Calculated properties

α-cristobalite SiO2(101) surface with 4.9 single silanol groups per nm², band of the Si-O stretch of OH bonded to Si and Zr (one mode per cell) at the reacting site after the step O-SiMe3* + ZrCl4 → O-ZrCl3* + SiMe3Cl (earlier: SiMe3(NMe2) binds at O-H and loses NMe2 as HNMe2), 1.6 nm² per periodic cell by rev-vdW-DF2 (remark: not checked against measurements; the product may have lower forms; less sure, as it couples to atoms that were held) → per-cell infrared absorption intensity for light polarized normal to the surface 26 km/mol
otherwise H-covered Si(111), band of the symmetric Si-H stretch of SiH2 bonded to Cl and Si (one mode per cell) at the reacting site after the step SiH2Cl2(g) → SiH2Cl* + Cl* (at two neighbouring top atoms (bare Si and bare Si)), 1.2 nm² cell by DFT-PBEsol (remark: not checked against measurements; the product may have lower forms) → per-cell infrared absorption intensity for light polarized normal to the surface 4.4 km/mol
Ru(0001) with no preadsorbed species, band of the rock of CH3 bonded to N (mixed with the Hf-N stretch of N bonded to two C and Hf; skeletal bend at N bonded to two C and two Ru; the 4th highest in wavenumber of 4 such; 2 modes per cell) at the reacting site after the step Hf(NMe2)4 → Hf(NMe2)3* + NMe2*, 1.0 nm² per periodic cell by rev-vdW-DF2 (remark: not checked against measurements; the product may have lower forms) → per-cell infrared absorption intensity for light polarized normal to the surface 5.0 km/mol
β-Si3N4(0001) with 6.0 NH2/nm² and 6.0 NH/nm², band of the twist of NH2 bonded to Hf and Si (mixed with the N-N stretch of NH2 bonded to Hf and N; wag of NH2 bonded to Hf and N; the higher in wavenumber of 2 such; 2 modes per cell) at the reacting site after the step N-HfCl3* + N2H4 → N-HfCl2(NHNH2)* + HCl (earlier: HfCl4 binds at N-H and loses Cl as HCl), 1.5 nm² per periodic cell by r2SCAN+rVV10 (remark: not checked against measurements; the product may have lower forms) → per-cell infrared absorption intensity for light polarized normal to the surface 6.9 km/mol